Computed values

Formula & Space group & Case & Method & Remark & Result & measured \\
\hline
Bi2S2Se & #166 & -0.8% uniaxial strain along [1-100] & rMGGAC & - & computed E_gap 1.46 eV & - \\
MgSe & R3m & - & HSE12 & - & computed E_gap 3.96 eV & MgSe (zinc blende, F-43m): band gap 4.05 eV (300 K) \\
GaCuNi2 & #123 & - & HSEsol & - & cell volume per atom 11.1 Å³/atom & - \\
CdZn3STe3 & #8 & - & DFT-PBEsol & doubtful & ε_∞ (isotropic average) 8.538; n_avg (long-wavelength limit, mean over directions) 2.922 & - \\
Zn2AgTi & #225 & on the lattice of ZrAgZn2 & PBEsol+SOC & - & lowest q = 0 optical phonon frequency ν_opt (minus sign if imaginary) 118.7 cm-1 & - \\
In2K3Cl5 & #139 & on the lattice of K3In2Br5 & DFT-r2SCAN & - & average nearest-neighbor distance 3.301 Å; ⟨d⟩ from the Cl site to its 6 NNs 3.307 Å & - \\
L12 FePt3 & Pm-3m & - & DFT-PBEsol & not the ground state & net spin moment 1.07 Bohr magnetons per atom & FePt3 (disordered, Fm-3m): saturation moment per atom 1 μB (disordered by plastic deformation, 24.9 at.% Fe) \\
AuCo2Fe2Ti & #44 & - & PBEsol+SOC & doubtful & average DOS within approximately ±0.4 eV of the Fermi level 0.929 states/eV per atom; largest on-site spin moment 2.296 μ_B; largest magnitude of the atomic orbital moment μ_L 0.051 μ_B & - \\